Calculated properties

crystal & case & theory & remark & adatom adsorption energy vs. free atom, sign chosen so that positive means bound [eV] \\
\hline
a single Au adatom on Si(111), with one H on each top Si atom & including any reaction with the surface & r2SCAN+rVV10 & this method missed its lab check; it reacts with the surface, and a lower structure may well be missing & 1.16 \\